Calculated properties

ion-pair production in the gas phase (e + MoCl3(NH2) → MoCl3⁺ + NH2⁻ + e) by B2GP-PLYP-D3(BJ)//ωB97X-D3(BJ) (remark: not checked against measurements) => thermochemical threshold energy at 0 K 11.36 eV
H-terminated Si(100)-(2×1) (one H per dimer atom), band of the antisymmetric Mo-Cl stretch of Cl bonded to Mo (the higher in wavenumber of 2 such; one mode per cell) at the reacting site after the step Si-H* + MoCl5 → Si-MoCl4* + HCl, 1.2 nm² supercell by r²SCAN+rVV10 (remark: the product may have lower forms) => mean length of the stretching bonds 2.245 Å, Cartesian force constant between the bond's two atoms (along the bond) 13.7 eV/Å²
the reaction RhF6(g) + 3 Al(CH3)3(g) → Rh(s) + 3 Al(CH3)F2(g) + 6 CH3(g) by rev-vdW-DF2 (remark: this method missed its lab check, putting depositions too far uphill) => electronic reaction energy -4.73 eV, reaction free energy with each gas at 1 bar (200 °C) -8.69 eV, reaction free energy with each gas at 1 bar (300 °C) -9.41 eV, reaction free energy with each gas at 1 bar (400 °C) -10.12 eV
third transition state in the aqueous cleavage of the Al-O bond of Al(OH)2(H2O)-OSi(OH)3 (a cluster model of a silicate of Al) by F⁻, 3 further explicit waters, etchant at 1 mol/L, a path on which the metal first binds the new group; at this point: Al-O breaks by B3LYP-D4/C-PCM => Al-O distance (bond to the leaving group) 2.557 Å, magnitude of the imaginary frequency 68 cm-1
gaseous CoMe, name: methylcobalt by ωB97X-D3(BJ) => Co-C distance 1.932 Å
wz-CoO(0001) with 5.7 bridging OH nm⁻², as a model of the native oxide on cobalt, 3-hexyne adsorbed, 1.40 nm² surface unit cell by transition-state theory on rev-vdW-DF2//r²SCAN+rVV10 (remark: not checked against measurements; this method nearly closes the oxide's gap) => Arrhenius activation energy of molecular desorption (250 °C) 0.45 eV, log10 of the rate constant of molecular desorption in s⁻¹ (150 °C) 11.5, log10 of the rate constant of molecular desorption in s⁻¹ (250 °C) 12.5
methyl-terminated amorphous SiO2 with residual OH (2.8 Si-CH3 and 1.4 OH per nm²), a model of SiOCH, Si2Cl6 adsorbed, 1.45 nm² surface unit cell by transition-state theory on HSE06-D3(BJ)//r²SCAN+rVV10 (remark: not checked against measurements; one patch of a glass that a learned potential made; the slab may have a lower form) => Arrhenius activation energy of molecular desorption (250 °C) 0.60 eV, log10 of the rate constant of molecular desorption in s⁻¹ (150 °C) 9.6, log10 of the rate constant of molecular desorption in s⁻¹ (250 °C) 11.0, log10 of the rate constant of molecular desorption in s⁻¹ (350 °C) 11.9, log10 of the rate constant of molecular desorption in s⁻¹ (450 °C) 12.6
an O vacancy near the interface of SiO2 on Si0.75Ge0.25(001) strained to Si, 5.7 Å into the amorphous SiO2 from interface 1, total charge 0, reaction: Si-Si + H2 → Si-H + H-Si by r²SCAN + transition-state theory with a kT/h prefactor (remark: one path at one site in one model; not checked against measurements) => log10 of the zero-point-corrected forward rate per second (at 125 °C) -7.8, log10 of the zero-point-corrected forward rate per second (at 400 °C) 0.9, log10 of the zero-point-corrected reverse rate per second (at 125 °C) -28.7, log10 of the zero-point-corrected reverse rate per second (at 400 °C) -11.5
Al1 N1, interstitial hydrogen next to interstitial nitrogen, charge +1, spin 1/2, about C1 symmetry, nucleus: Al with 4 N at 1.84 to 1.93 Å, 2.73 Å from the atom with the most spin by r²SCAN on HSE06 geometries => quadrupole coupling eQVzz/h of ²⁷Al 14.4 MHz, net spin on the atom (in its Voronoi cell) 0.020 electrons
4H-SiC (P6_3mc), manganese atom occupying a silicon lattice site, 4H polytype, charge +1, spin 1, on the hexagonal site of Si, about C3v symmetry, nucleus: C with 3 Si at 1.90 Å and 1 Mn at 1.92 Å, 1.92 Å from the atom with the most spin, mean of 4 alike by PBEsol on HSE06 geometries (remark: may be spin-contaminated) => isotropic ¹³C hyperfine coupling a -13.6 MHz, axial ¹³C hyperfine coupling b (A∥ = a + 2b) -1.64 MHz, net spin on the atom (in its Voronoi cell) -0.037 electrons
InGaZnO4 in the amorphous state, Ga atom (bonded to 5 O at 1.89 to 1.99 Å), pristine structure from quench run 7 by DFT-r2SCAN (remark: such values missed their lab check; a learned potential made the glass) => quadrupole coupling C_Q of ⁷¹Ga -14.6 MHz, field-gradient asymmetry η 0.58
tetragonal rutile SnO2, hydrogen atom occupying an oxygen lattice site, net charge +1 e by PBEsol (partly with r²SCAN force constants) + T-matrix (remark: not checked against measurements; the defect's scattering is probably a little low; a weak resonance can come from the cell's size; rough, as a distortion around the defect is nearly unstable) => resonant phonon-scattering frequency 1.9 THz
m-HfO2, molybdenum atom occupying a hafnium lattice site, charge +2, atom: Hf with 7 O at 2.03 to 2.22 Å, 4.0 Å from the defect by DFT-r2SCAN => Bader charge of Hf (ground state) 2.67 e, change in the Bader charge of Hf (from the perfect crystal) 0.02 e
dissociation of adsorbed CH3C(CH3)CH3 into adsorbed CH3C(CH2)CH3 and H on Ru(10-15) by optB88-vdW//rev-vdW-DF2 (remark: not checked against measurements) => reaction energy (each species adsorbed separately) -0.69 eV
amorphous In-Ga-Zn-O (In:Ga:Zn = 2:3:1), O atom (bonded to 2 In and 1 Ga; 3.96 Å from the defect) at an O vacancy (charge +2; the missing O was bonded to 1 In and 2 Ga; nearest metals In at 2.2 Å, Ga at 2.2 Å, Ga at 2.3 Å, In at 3.4 Å and Zn at 3.4 Å) by HSE06 on r²SCAN geometries (remark: such values missed their lab check; a learned potential made the glass) => quadrupole coupling C_Q of ¹⁷O 4.89 MHz
Ti(OiPr)4 adsorbed on bare β-Ga2O3(010), intact molecule, surface coverage 0.49 nm^-2 by HSE06-D3//r²SCAN+rVV10 (remark: not checked against measurements; the surface is metastable, as it has a lower form) => adsorption energy (negative if bound) -4.84 eV
CH2CHCH2* → CH2CH* + CH2* on Co/Si-terminated CoSi(100) by optB88-vdW//rev-vdW-DF2 (remark: the same calculation in rev-vdW-DF2 missed its lab check; the barrier may be too low, as DFT didn't follow the whole path) => activation barrier from the adsorbed reactant 1.19 eV
amorphous In-Ga-Zn-O (In:Ga:Zn = 4:2:3), O atom (bonded to 2 In, 1 Ga and 1 Zn; 2.92 Å from the defect) at an O vacancy holding one H (charge -1; as H on metal; the missing O was bonded to 2 In and 2 Zn; nearest metals Zn at 1.8 Å, Zn at 1.9 Å, In at 2.1 Å, In at 2.5 Å and Zn at 3.6 Å) by DFT-r2SCAN (remark: such values missed their lab check; a learned potential made the glass; it may ionize in a larger cell; metals trap two of the electrons, and in HSE06 such forms are almost never as stable as charge +1) => quadrupole coupling C_Q of ¹⁷O -2.31 MHz, field-gradient asymmetry η 0.68
aqueous cleavage of the Si-C bond of SiF-CH2 at a corner of the cage Si4(CH2)6, whose other corners bear H (a cluster model of SiC) by HF, 3 additional explicit H₂O, etchant at 1 mol L⁻¹, associative reaction path by ωB97M-V/SMD//B3LYP-D4 (remark: this method missed its lab check) => gas-phase electronic part of the Gibbs energy barrier at 25 °C 149.7 kJ/mol, continuum solvation part of the Gibbs energy barrier at 25 °C -21.9 kJ/mol, zero-point part of the Gibbs energy barrier at 25 °C -2.7 kJ/mol, thermal enthalpy part of the Gibbs energy barrier at 25 °C 1.5 kJ/mol, entropic (-TΔS) part of the Gibbs energy barrier at 25 °C 48.4 kJ/mol
cubic Y2O3 (Ia-3), fluorine atom occupying an oxygen lattice site, charge 0, spin 1/2, about C1 symmetry, nucleus: O with 4 Y at 2.22 to 2.29 Å, 2.22 Å from the atom with the most spin by DD-PBE0 on HSE06 geometries (remark: this charge is never the stable one) => isotropic ¹⁷O hyperfine coupling a -13.1 MHz, axial ¹⁷O hyperfine coupling b (A∥ = a + 2b) -2.98 MHz, quadrupole coupling eQVzz/h of ¹⁷O -0.97 MHz, net spin on the atom (in its Voronoi cell) 0.058 electrons
amorphous Al2O3 bearing 7.2 fluorine atoms per square nanometer, reaction MoO2Cl2 → MoO2Cl* + Cl* at a full inhibitor layer of aniline (bound by aniline → aniline*; 0.9 per nm²), 1.11 nm² surface unit cell by optB88-vdW//r²SCAN+rVV10 (remark: not checked against measurements; from a constrained structure, not a true saddle; one patch of a glass that a learned potential made; the constraint may raise the top; the slab has a lower form) => transition-state energy (relative to the separated reactants) -0.35 eV, activation barrier (from the adsorbed state) 0.63 eV
TaN (P-6m2), WC-type structure, in compression along [2-1-10], other stresses relaxed by DFT-r2SCAN (remark: past the first instability in r2SCAN) => transverse strain (perpendicular to the load and to [0001], at 22% compressive strain) 5.3 %, transverse strain (perpendicular to the load and to [0001], at 22.8% compressive strain) 5.4 %, transverse strain (perpendicular to the load and to [0001], at 23.4% compressive strain) 5.6 %, transverse strain (perpendicular to the load and to [0001], at 24% compressive strain) 5.7 %, transverse strain (perpendicular to the load and to [0001], at 26% compressive strain) 5.7 %
electron-attachment-induced fragmentation of vapor-phase IrO2Br into IrOBr⁻ and neutral O by B2GP-PLYP-D3(BJ)//ωB97X-D3(BJ) (remark: not checked against measurements; a ground state's spin is unsure; spin-contaminated) => thermochemical threshold energy at 0 K 2.79 eV
single gas-phase pair of neutral Na and In atoms, lowest-energy electronic solution found, head-on encounter, energy as E_CM by scalar-relativistic MP2 (remark: not checked against measurements) => distance of closest approach (at 1 eV) 2.186 Å, distance of closest approach (at 3 eV) 1.918 Å, distance of closest approach (at 10 eV) 1.560 Å, distance of closest approach (at 30 eV) 1.268 Å, distance of closest approach (at 100 eV) 0.993 Å, distance of closest approach (at 300 eV) 0.742 Å
gas-phase dissociation GeEtCl2 → GeCl2 + C2H5 by CCSD(T)//ωB97X-D3(BJ) (remark: not checked against measurements) => bond dissociation energy at 0 K 1.18 eV
gas-phase dissociative electron attachment e⁻ + c-C4H2F6 → C4H2F5⁻ (SMILES F[C]1CC(F)(F)C1(F)F) + F, parent molecule: 1,1,2,2,3,3-hexafluorocyclobutane by B2GP-PLYP-D3(BJ)//ωB97X-D3(BJ) (remark: not checked against measurements) => thermochemical threshold energy at 0 K 3.24 eV
Ta on W's site in free-standing monolayer WSe2 (2H) under 2% biaxial tension by r²SCAN+rVV10 (remark: a lower bound, as the guest's own compounds aren't counted; not checked against measurements) => formation energy when neutral (W-rich, with Ta from bcc Ta) -0.88 eV, formation energy when neutral (Se-rich, with Ta from bcc Ta) -2.47 eV
SiF3CH3 adspecies on the Si termination of tetragonal MoSi2(112) by rev-vdW-DF2 (remark: this method missed its lab check on binding energies) => harmonic free energy of adsorption at 10 Pa (200 °C) 0.83 eV, harmonic free energy of adsorption at 10 Pa (300 °C) 1.06 eV, harmonic free energy of adsorption at 10 Pa (400 °C) 1.28 eV
In2O3 in the amorphous state, In atom (bonded to 6 O; 3.98 Å from the defect) at interstitial H (charge -1; as H on metal; nearest metals In at 1.9 Å, In at 2.0 Å, In at 2.8 Å, In at 2.8 Å and In at 3.1 Å) by LAK on r²SCAN geometries (remark: such values missed their lab check, which had only other elements; a learned potential made the glass; usually not the lowest form at this charge; includes a lasting rearrangement of the glass) => quadrupole coupling C_Q of ¹¹⁵In 186 MHz
short-circuited metal-insulator-metal stack (metal: Al(111), insulator: wurtzite Al0.67Sc0.33N(0001)), t_FE = 8 cation layers, ordered alloy (minority-cation zigzag chains), Al (fcc) strained to the FE, abrupt interfaces, single domain by LDA on r²SCAN+rVV10 geometries (remark: not checked against measurements; an electrode reconstructed) => out-of-plane electric field in the film (negative if it opposes the polarization) 0.7 MV/cm
amorphous In-Ga-Zn-O (In:Ga:Zn = 1:3:6), O atom (neighbours Ga at 1.86 Å (which has 3 O), Zn at 2.01 Å (5 O), Zn at 2.05 Å (4 O), Zn at 2.20 Å (4 O); 1.71 Å from the defect) at an O vacancy holding one H (charge 0; as H on metal; the missing O was bonded to 1 Ga and 3 Zn; nearest metals Zn at 1.5 Å, Ga at 2.1 Å, Zn at 2.6 Å, Zn at 3.1 Å and Ga at 3.2 Å) by LAK on r²SCAN geometries (remark: a learned potential made the glass; this form is never the stable one in HSE06) => net s spin on the atom (in its PAW sphere) 0.004 electrons, net p spin on the atom (in its PAW sphere) 0.084 electrons
a Si dangling bond (backed by two Ge and one Si) near the interface of HfO2/SiO2 on Si0.75Ge0.25(001) strained to Si, 0.6 Å into the Si0.75Ge0.25 from interface 4, the lower (001) face of Si0.75Ge0.25 against SiO2, total charge 0, reaction: Si• + H2 → Si-H + H by r²SCAN + harmonic transition-state theory (remark: one path at one site in one model; the released atom ends up bonded, not free; an end point may not be fully relaxed; only H's modes are counted; no tunnelling; the same calculation in HSE06 missed its lab check) => kinetic isotope effect on the forward rate, hydrogen over deuterium (at 125 °C) 4.8, kinetic isotope effect on the forward rate, hydrogen over deuterium (at 400 °C) 2.8